Y₂SiSe (#123) (on the lattice of Sc2SiSe) was studied in HISS+SOC, where its density of states N(E) averaged over approximately EF ± 0.2 eV equals 0.137 states/eV per atom.